DFT results

Crystal	Space group	Theory	Result
LaLuO3	P63/mmc	SevenNet-0+D3(BJ) (machine-learned potential)	isotropic shear modulus μ (Hill approximation) 55.89 GPa; Young's modulus (Voigt–Reuss–Hill average) 147.9 GPa; elastic modulus C11 222.2 GPa; elastic modulus C12 125.6 GPa; elastic modulus C13 92.84 GPa; elastic modulus C33 198.6 GPa
ZrAg2In	F-43m	PET-OMAD-S (machine-learned potential)	isotropic shear modulus μ (Hill approximation) 22.31 GPa; Young's modulus (Voigt–Reuss–Hill average) 62.39 GPa; elastic modulus C11 110.9 GPa; elastic modulus C12 98.24 GPa; elastic modulus C44 48.13 GPa; ν_H 0.399
Ti2TaNb3	Cmmm	PET-OMAD-S (machine-learned potential)	isotropic shear modulus μ (Hill approximation) 12.78 GPa; Young's modulus (Voigt–Reuss–Hill average) 37.11 GPa; ν_H 0.452; longitudinal sound speed in the polycrystalline material 4.034 km/s; v_t (polycrystal) 1.192 km/s; Debye temperature (elastic) 157.0 K
CuRh2Pt	I-4m2	SevenNet-l3i5 (machine-learned potential)	isotropic shear modulus μ (Hill approximation) 59.59 GPa; Young's modulus (Voigt–Reuss–Hill average) 163.0 GPa; elastic modulus C11 246.9 GPa; elastic modulus C12 187.7 GPa; elastic modulus C13 183.2 GPa; elastic modulus C33 250.1 GPa
Cs2BaCa2Se4	C2/m	PET-OMAD-S (machine-learned potential)	isotropic shear modulus μ (Hill approximation) 7.98 GPa; Young's modulus (Voigt–Reuss–Hill average) 20.36 GPa; maximum phonon frequency at Γ (simulation cell) 254.8 1/cm; ν_H 0.276; longitudinal sound speed in the polycrystalline material 2.573 km/s; v_t (polycrystal) 1.431 km/s
ZrV2C2	R-3m	MACE-MPA-0 (machine-learned potential)	isotropic shear modulus μ (Hill approximation) 66.70 GPa; Young's modulus (Voigt–Reuss–Hill average) 179.0 GPa; elastic modulus C11 335.8 GPa; elastic modulus C12 91.41 GPa; elastic modulus C13 132.5 GPa; elastic modulus C33 317.6 GPa
LaMo2Sn2C	P4/mmm	PET-OMAD-S (machine-learned potential)	isotropic shear modulus μ (Hill approximation) 66.99 GPa; Young's modulus (Voigt–Reuss–Hill average) 171.8 GPa; elastic modulus C11 269.8 GPa; elastic modulus C12 73.89 GPa; elastic modulus C13 91.88 GPa; elastic modulus C33 157.4 GPa
V6MoRh	Cmmm	SevenNet-l3i5 (machine-learned potential)	isotropic shear modulus μ (Hill approximation) 48.25 GPa; Young's modulus (Voigt–Reuss–Hill average) 133.7 GPa; ν_H 0.385; longitudinal sound speed in the polycrystalline material 5.848 km/s; v_t (polycrystal) 2.528 km/s; Debye temperature (elastic) 353.9 K
TaNb2Mo5	I4/mmm	PET-OMat-S (machine-learned potential)	isotropic shear modulus μ (Hill approximation) 77.16 GPa; Young's modulus (Voigt–Reuss–Hill average) 207.6 GPa; elastic modulus C11 321.6 GPa; elastic modulus C12 199.4 GPa; elastic modulus C13 151.2 GPa; elastic modulus C33 368.8 GPa
CuAl2SbSe2	I-4m2	GGA-PBEsol	isotropic shear modulus μ (Hill approximation) 27.71 GPa; Young's modulus (Voigt–Reuss–Hill average) 72.69 GPa; elastic modulus C11 112.2 GPa; elastic modulus C12 30.66 GPa; elastic modulus C13 51.89 GPa; elastic modulus C33 86.22 GPa
Mg2Ga3AlO8	R3m	PET-OMAD-S (machine-learned potential)	isotropic shear modulus μ (Hill approximation) 77.38 GPa; Young's modulus (Voigt–Reuss–Hill average) 202.2 GPa; elastic modulus C11 317.7 GPa; elastic modulus C12 121.5 GPa; elastic modulus C13 94.51 GPa; elastic modulus C33 313.4 GPa
KMg4Bi3	R-3m	PET-MAD-S 1.6 (machine-learned potential)	isotropic shear modulus μ (Hill approximation) 18.68 GPa; Young's modulus (Voigt–Reuss–Hill average) 45.86 GPa; elastic modulus C11 58.25 GPa; elastic modulus C12 21.60 GPa; elastic modulus C13 11.80 GPa; elastic modulus C33 48.37 GPa